We ran transition-state theory on HSE06-D3(BJ)//r2SCAN+rVV10 (no better than guessing on published processes) on the initial uptake of SiCl4 with no inhibitor on bare Ge(100) in the p(2×2) buckled-dimer reconstruction relative to OH-terminated amorphous SiO<sub>2</sub> (4.1 groups/nm²) (precursor at 10 Pa) (remark: r2SCAN+rVV10 missed its lab check on sticking probabilities; first steps on ideal surfaces, not a film's selectivity; one patch of a glass that a learned potential made; the reference surface relaxed to a lower form; the slab has a lower form; this approach missed its lab check on selectivity; uptake on bare Ge may be too low) and found that its log10 of the uptake rate on bare Ge over that on SiO2 (400 °C) is 6.1.